Calculated properties

## gaseous La(OH)2, name: dihydroxolanthanum
binary-encounter-Bethe (BEB) theory on G0W0 levels//ωB97X-D3(BJ) results
remark: not checked against measurements
50 eV total electron ionisation (EI) cross-section: 10.9 Å²
70 eV total electron ionisation (EI) cross-section: 11.2 Å²
100 eV total electron ionisation (EI) cross-section: 10.7 Å²
200 eV total electron ionisation (EI) cross-section: 8.46 Å²
500 eV total electron ionisation (EI) cross-section: 4.99 Å²
1000 eV total electron ionisation (EI) cross-section: 3.03 Å²

## gaseous GeH(NMe2)2, name: bis(dimethylamido)hydridogermanium
binary-encounter-Bethe (BEB) theory on G0W0 levels//ωB97X-D3(BJ) results
remark: not checked against measurements
50 eV total electron ionisation (EI) cross-section: 20.9 Å²
70 eV total electron ionisation (EI) cross-section: 21.8 Å²
100 eV total electron ionisation (EI) cross-section: 20.9 Å²
200 eV total electron ionisation (EI) cross-section: 16.3 Å²
500 eV total electron ionisation (EI) cross-section: 9.40 Å²
1000 eV total electron ionisation (EI) cross-section: 5.66 Å²

## gaseous Mn(OAc), name: (acetato)manganese
binary-encounter-Bethe (BEB) theory on G0W0 levels//ωB97X-D3(BJ) results
remark: not checked against measurements
50 eV total electron ionisation (EI) cross-section: 10.6 Å²
70 eV total electron ionisation (EI) cross-section: 11.5 Å²
100 eV total electron ionisation (EI) cross-section: 11.5 Å²
200 eV total electron ionisation (EI) cross-section: 9.79 Å²
500 eV total electron ionisation (EI) cross-section: 6.14 Å²
1000 eV total electron ionisation (EI) cross-section: 3.83 Å²

## gaseous Al(AsH3), name: (arsine)aluminium
binary-encounter-Bethe (BEB) theory on G0W0 levels//ωB97X-D3(BJ) results
remark: not checked against measurements
50 eV total electron ionisation (EI) cross-section: 11.0 Å²
70 eV total electron ionisation (EI) cross-section: 10.3 Å²
100 eV total electron ionisation (EI) cross-section: 9.11 Å²
200 eV total electron ionisation (EI) cross-section: 6.32 Å²
500 eV total electron ionisation (EI) cross-section: 3.36 Å²
1000 eV total electron ionisation (EI) cross-section: 1.95 Å²

## gaseous BeMe, name: methylberyllium
binary-encounter-Bethe (BEB) theory on G0W0 levels//ωB97X-D3(BJ) results
remark: not checked against measurements
50 eV total electron ionisation (EI) cross-section: 5.64 Å²
70 eV total electron ionisation (EI) cross-section: 5.67 Å²
100 eV total electron ionisation (EI) cross-section: 5.29 Å²
200 eV total electron ionisation (EI) cross-section: 3.97 Å²
500 eV total electron ionisation (EI) cross-section: 2.24 Å²
1000 eV total electron ionisation (EI) cross-section: 1.34 Å²

## gaseous Ru(PH3), name: (phosphine)ruthenium
binary-encounter-Bethe (BEB) theory on G0W0 levels//ωB97X-D3(BJ) results
remark: not checked against measurements; a species has a lower, rearranged form
50 eV total electron ionisation (EI) cross-section: 14.1 Å²
70 eV total electron ionisation (EI) cross-section: 14.2 Å²
100 eV total electron ionisation (EI) cross-section: 13.3 Å²
200 eV total electron ionisation (EI) cross-section: 10.2 Å²
500 eV total electron ionisation (EI) cross-section: 5.83 Å²
1000 eV total electron ionisation (EI) cross-section: 3.50 Å²

## gaseous IrCp(vtms)(CO), name: carbonyl(cyclopentadienyl)(vinyltrimethylsilane)iridium
binary-encounter-Bethe (BEB) theory on Hartree-Fock orbitals with an ωB97M-V threshold results
remark: not checked against measurements
50 eV total electron ionisation (EI) cross-section: 33.0 Å²
70 eV total electron ionisation (EI) cross-section: 35.0 Å²
100 eV total electron ionisation (EI) cross-section: 34.3 Å²
200 eV total electron ionisation (EI) cross-section: 27.3 Å²
500 eV total electron ionisation (EI) cross-section: 16.1 Å²
1000 eV total electron ionisation (EI) cross-section: 9.79 Å²

## gaseous Sn(acac), name: (acetylacetonato)tin
binary-encounter-Bethe (BEB) theory on G0W0 levels//ωB97X-D3(BJ) results
remark: not checked against measurements
50 eV total electron ionisation (EI) cross-section: 19.3 Å²
70 eV total electron ionisation (EI) cross-section: 20.2 Å²
100 eV total electron ionisation (EI) cross-section: 19.5 Å²
200 eV total electron ionisation (EI) cross-section: 15.4 Å²
500 eV total electron ionisation (EI) cross-section: 9.03 Å²
1000 eV total electron ionisation (EI) cross-section: 5.48 Å²

## gaseous AlMe(nPr), name: methyl(propyl)aluminium
binary-encounter-Bethe (BEB) theory on G0W0 levels//ωB97X-D3(BJ) results
remark: not checked against measurements
50 eV total electron ionisation (EI) cross-section: 15.8 Å²
70 eV total electron ionisation (EI) cross-section: 16.2 Å²
100 eV total electron ionisation (EI) cross-section: 15.3 Å²
200 eV total electron ionisation (EI) cross-section: 11.7 Å²
500 eV total electron ionisation (EI) cross-section: 6.63 Å²
1000 eV total electron ionisation (EI) cross-section: 3.97 Å²